First-principles data

Q: What does GGA-PBE give for TaHfSi2 [Pmmn] (lattice fixed to that of ZrHfSi2)?
A: The DOS near EF (about ±0.2 eV) is 0.466 states/eV per atom.

Q: What does LAK give for LaMnMg2 [P4/mmm]?
A: The DOS near EF (about ±0.2 eV) is 0.851 states/eV per atom, the mean carrier speed at the Fermi energy is 4.035 10⁵ m/s, the spin polarization near the Fermi level is -5.25 % and the max. atomic spin moment ms is 4.055 Bohr magnetons.

Q: What does GGA-PBEsol give for Ag5NiSn2 [Pmm2] (+2% axial strain in the [100] direction)?
A: The DOS near EF (about ±0.2 eV) is 0.353 states/eV per atom.

Q: What does GGA-PBE give for TiBiFe2O6 [R3]?
A: The DOS near EF (about ±0.2 eV) is 0.711 states/eV per atom, the spin polarization near the Fermi level is 20.96 % and the max. atomic spin moment ms is 3.781 Bohr magnetons.